PBE0-D3(BJ) run on gas-phase reaction Mg(nPr)2 → MgH(nPr) + propene finished: magnitude of the imaginary frequency at the transition state = 725 cm-1, d(C-H) of the breaking bond in the transition state = 1.725 Å, d(Mg-C) of the breaking bond in the transition state = 2.242 Å, r‡(Mg···H), forming = 1.798 Å
HSE06 on r2SCAN+rVV10 geometries run on La-doped, O-deficient tetragonal ZrO₂ (P42/nmc) with La on 6.25% of cation sites and compensating vacancies on 1.56% of O sites, on a (001) polar-phase template at -1% epitaxial strain, in its own energetically favored orientation, one Zr₃₀La₂O₆₃ quasirandom configuration (remark: not checked against measurements) finished: calculated band-gap energy (counting any defect levels) = 5.48 eV
HSE06 on r2SCAN geometries run on amorphous gallium zinc oxide with an atomic Ga:Zn ratio of 1:5, O atom (bonded to 1 Ga and 2 Zn; 3.18 Å from the defect) at an O vacancy (charge 0; the missing O was bonded to 1 Ga and 3 Zn; nearest metals Zn at 1.3 Å, Zn at 1.6 Å, Zn at 1.8 Å, Ga at 2.3 Å and Zn at 3.3 Å) (remark: such values missed their lab check; a learned potential made the glass) finished: ¹⁷O C_Q = 5.55 MHz
CCSD(T)//PBE0-D3(BJ) run on gas-phase reaction In(OEt)3 + HF → InF(OEt)2 + EtOH (remark: not checked against measurements) finished: reaction enthalpy ΔHr at T = 298 K = -21.4 kJ/mol